{"formula": "boron phosphide", "sg": "F-43m, #216", "case": "shear plane (111), shear direction [11-2], remaining stresses zero", "xc": "r²SCAN", "shear stress (true) at 1.4% applied shear strain [GPa]": 2.20, "shear stress (true) at 3.5% applied shear strain [GPa]": 5.35, "shear stress (true) at 7% applied shear strain [GPa]": 10.2, "shear stress (true) at 10.5% applied shear strain [GPa]": 14.6, "shear stress (true) at 14% applied shear strain [GPa]": 18.1, "shear stress (true) at 17.5% applied shear strain [GPa]": 20.7}
{"formula": "4H-silicon carbide", "case": "pair made of a vanadium atom occupying a Si lattice site and a Sc atom occupying a Si lattice site, 4H polytype, charge -1, spin 1/2, on the quasi-cubic site of Si and the quasi-cubic site of Si, about C1 symmetry, nucleus: Si with 4 C at 1.82 to 1.89 Å, 3.14 Å from the atom with the most spin", "xc": "r²SCAN on HSE06 geometries", "remark": "the isotropic part lacks core polarization", "isotropic part of the ²⁹Si hyperfine tensor [MHz]": -38.5, "anisotropic ²⁹Si hyperfine constant b (A∥ = a + 2b) [MHz]": -2.27}
{"formula": "gallium(III) nitride", "case": "Hᵢ–S_N center, M_tot = 1 μ_B at q = +1, M_tot = 0 μ_B at q = 0, metastable state at q = +1", "xc": "DD-r²SCAN", "remark": "one charge is never the lowest (negative U); the pair isn't bound at some charges; such values missed their lab check", "vertical luminescence energy for conduction-band electron capture, initial defect charge +1 [eV]": 1.05, "vertical defect-to-conduction-band transition energy, initial charge 0 [eV]": 3.01, "vertical photoluminescence energy for hole capture at charge 0 [eV]": 0.68, "vertical valence-band-to-defect transition energy, initial charge +1 [eV]": 2.64}
{"formula": "fluorinated bixbyite Y2O3(111), with 3.1 bridging F per nm²", "case": "C atom (in C5H7O2; bonded to H and 2 C) of reacted acetylacetone (enol) (split into C5H7O2 (on Y) and H (on O)), coverage 0.52 per nm²", "xc": "r²SCAN+rVV10", "remark": "other products may be lower", "C–H bond length [angstrom]": 1.08, "shortest C–C bond length [angstrom]": 1.39, "max. C-C bond distance [angstrom]": 1.41, "z coordinate relative to the highest non-hydrogen atom of the slab without adsorbate [angstrom]": 2.1}
{"formula": "Mg at the Σ9 (114)[1-10] symmetric tilt grain boundary in fcc Rh", "case": "one solute atom per 1.23 nm²", "xc": "r²SCAN", "remark": "only its sign was checked against measurements; the host has moments that may be an artifact; the fracture surfaces are metastable", "Rice-Wang embrittlement energy per solute atom, signed negative for embrittlers and positive for cohesion enhancers, solute not redistributed after cleavage [eV]": 0.22, "change in work of separation per unit area (solute left in its as-cleaved position) [J m⁻²]": 0.03}
{"formula": "gas-phase ion-pair formation e⁻ + SeH(NHtBu) → Se(NHtBu)⁺ + H⁻ + e⁻", "xc": "CCSD(T)//ωB97X-D3(BJ)", "remark": "not checked against measurements", "thermochemical threshold at 0 K [eV]": 9.68}
{"formula": "regular Ga atom (as a self-trapping site) near the interface of amorphous Al2O3 on amorphous InGa3Zn2O8", "case": "4.1 Å into the amorphous InGa3Zn2O8 from interface 1, at a site bonded to 4 O, Fermi level at the VBM of amorphous InGa3Zn2O8", "xc": "HSE", "remark": "one site in one model; not checked against measurements", "formation energy relative to the as-built neutral site at charge 0 [eV]": 0.00}
{"formula": "V_O near the SiO₂/Si(110) interface", "case": "2.6 Å into the amorphous SiO2 from interface 1, total charge 0, reaction: Si-Si + a free H atom → Si• + H-Si, or a bridge of H", "xc": "r²SCAN+rVV10", "remark": "one path at one site in one model; not checked against measurements", "IS energy w.r.t. neutral site + H atom at infinite separation [eV]": -0.02, "final-state energy relative to the neutral site and a free H atom [eV]": -1.15}
{"formula": "a free-standing (0001) film of 6 cation layers cut from hexagonal (P-3m1) La2O3", "case": "indexed on a 3.9 × 3.9 × 6.1 Å cell, 2×2 cell, bare, doped with 1 Hf for La and 1 N for O per 53 Å² cell, dopants in the middle layers", "xc": "r²SCAN+rVV10", "remark": "not checked against measurements; the k-mesh can miss a band edge", "ionization energy (IE) on the side with the higher vacuum energy [eV]": 5.55, "ionization potential (IP) at the face with the lower vacuum level [eV]": 5.25, "electron affinity of the surface with the higher vacuum level [eV]": 1.61, "E_vac − E_CBM on the side where the vacuum level is lower [eV]": 1.30, "computed bandgap (counting any surface states) [eV]": 3.94}
{"formula": "IGZO", "sg": "P2/m, #10", "case": "W_In–Mg_Zn center, Ga and Zn ordered in rows, charge +1, spin 1, on the In site with 6 O at a mean 2.19 Å, about C1 symmetry, nucleus: Mg with 5 O at 1.96 to 2.21 Å, part of the defect, 3.57 Å from the atom with the most spin", "xc": "r²SCAN on HSE06 geometries", "remark": "sensitive to the k-mesh", "CQ(²⁵Mg) [MHz]": 3.81, "Voronoi atomic spin population ρ [electrons]": 0.001}
{"formula": "Co-for-W substitution at the (114)[1-10] symmetric tilt grain boundary in WSi₂ with the C11b structure", "case": "W substitutional site, 0.6 Å off the boundary plane, 1 solute/0.82 nm²", "xc": "r²SCAN", "remark": "not checked against measurements", "segregation energy relative to a substitutional site in bulk WSi₂ (negative = favorable segregation) [eV]": -1.06}
{"formula": "Pt₂Al₃", "sg": "P-3m1, #164", "case": "freestanding 3.11 nm thick membrane with (0001) surface orientation, made, 30-atomic-layer slab, both surfaces Al-terminated, unrelaxed spacing of 0.97 Å to the subsurface Pt layer, T = 300 K, transport along [1-100]", "xc": "RPBE on rescaled r²SCAN geometries", "remark": "not checked against measurements", "Sharvin conductance per unit width [G₀/nm]": 19.1, "area-normalized ballistic conductance [×10¹⁵ S/m²]": 0.469, "conductance per unit cross section relative to bulk in the ballistic limit": 0.987, "conductivity relative to bulk at the same constant relaxation time": 0.919}